According to DFT-r2SCAN, rhombohedral ZnPb6S2Se5 [R3m, No. 160] has a mean atomic volume of 34.6 Å^3/atom.

According to MACE-MPA-0 (machine-learned potential), CuAu-ordered AlGaN2 (strained +3.38% in shear between [100] and [001]) has a ΔE vs. the undeformed cell of 6.274 meV atom⁻¹ and a shear stress of 5.377 GPa.

At the DFT-PBEsol level, tetragonal intermetallic CaLa2Mg [P4/mmm, No. 123] (at the lattice parameters of CaLa2Zn) shows a room-temperature resistivity of 59.0 uOhm cm.

At the DFT-r2SCAN level, Sr3NF3 [Pm-3m] shows a B0 of 65 GPa.

At the rVV10 level, FeCo2PdN [P4/mmm] shows a net magnetic moment μ of 1.23 μB per atom.

According to DFT-r2SCAN, Cu2ZnICl3 [Cm] has a mean high-frequency relative permittivity of 4.013 and a zero-frequency electronic refractive index (directional average) of 2.003.

At the DFT (LDA) level, tetragonal intermetallic Ti6Nb4CoPd [I4/mmm, No. 139] ((110) biaxial strain, ε = +1.5%) shows an electronic DOS in a window of about ±0.4 eV centered on the Fermi energy of 1.232 states/eV per atom and an avg. in-plane stress (+ = tension) of 1.841 GPa.

According to BLYP, trigonal intermetallic SrYAu2Ga2 [P-3m1, No. 164] has a mean atomic volume of 24.7 Å^3/atom.

According to DFT-HSE06, L10-ordered MnIr (strained +5.4% in shear between [110] and [001]) has an electronic DOS in a window of about ±0.4 eV centered on the Fermi energy of 0.775 states/eV per atom, a largest atomic spin magnetic moment of 4.173 μ_B, a ΔE vs. the undeformed cell of 15.14 meV atom⁻¹ and a shear stress of 6.205 GPa.

At the HISS+SOC level, monoclinic Sb6S3Se2Te4 [Cm, No. 8] (at p = 1.5 GPa) shows a calculated Eg^dir of 0.288 eV.

At the HISS level, tetragonal Zn2SiGeSb4 [I-4, No. 82] shows a mean atomic volume of 27.6 Å^3/atom.

According to DFT-PBEsol, tetragonal SrCaF4 (strontium calcium fluoride) [I41/amd, No. 141] has a static εr of 8.0.

According to DD-PBE0+SOC, tetragonal Ga2Al3As5 (gallium aluminum arsenide) [I-4m2, No. 119] has a calculated VBM–CBM gap of 1.78 eV.

At the DFT-PBEsol level, tetragonal CaPdPtGe2 (calcium palladium platinum germanide) [I-4m2, No. 119] shows a heat of formation of -0.76 eV atom⁻¹.

At the DFT-HSE06 level, rhombohedral Na2BrI [R-3m, No. 166] shows a calculated VBM–CBM gap of 4.34 eV.

According to r²SCAN+rVV10+SOC, orthorhombic TlAl2Ir3Mn3Ta3 [Imm2, No. 44] ((001) biaxial strain, ε = -0.75%) has a mean atomic volume of 14.4 Å^3/atom.